Calculated properties

## amorphous SiO2 with 4.1 OH per nm², reaction O-H* + HfCp(OMe)3 → O-Hf(C5H5)(OMe)2* + MeOH (HfCp(OMe)3 = (cyclopentadienyl)trimethoxohafnium) at a full inhibitor layer of (dimethylamino)trimethylsilane (bound by SiMe3(NMe2) + H* → SiC3H9* + C2H7N; 2.8 per nm²), less one molecule per cell,, 1.45 nm² cell, gas at 10 Pa
transition-state theory on rev-vdW-DF2//r2SCAN+rVV10 results
remark: not checked against measurements; one patch of a glass that a learned potential made; the slab has a lower form; with estimated vibrations
Arrhenius activation energy of the reaction from the adsorbed state at 250 °C: 0.10 eV
log10 of the rate constant from the adsorbed state in s⁻¹ at 250 °C: 8.4
log10(k_rev/s⁻¹) at 250 °C: 8.4
Ea,des of the gaseous product at 250 °C (Arrhenius): 0.43 eV
250 °C desorption rate constant of the gaseous product, as log10(k/s⁻¹): 12.8
log10 of the reactive sticking probability at 250 °C: -5.3

## a-Si3N4 with 4.3 NH2/nm² and 4.3 NH/nm², reaction [C2H3O2]* + HfCp2Cl2 → Cl* + [C2H3O2]Hf(C5H5)2Cl (HfCp2Cl2 = dichlorobis(cyclopentadienyl)hafnium) at a full inhibitor layer of acetic acid (bound by AcOH + NH2* → C2H3O2* + NH3; 4.3 per nm²), 1.16 nm² cell, gas at 10 Pa
transition-state theory on HSE06-D3(BJ)//r2SCAN+rVV10 results
remark: not checked against measurements; from a constrained structure, not a true saddle; its edge-sharing tetrahedra may be unusually reactive; one patch of a glass that a learned potential made; the slab has a lower form; with estimated vibrations
Arrhenius activation energy of the reaction from the adsorbed state at 250 °C: 2.70 eV
log10 of the rate constant from the adsorbed state in s⁻¹ at 250 °C: -14.6
log10 of the reactive sticking probability at 250 °C: -24.1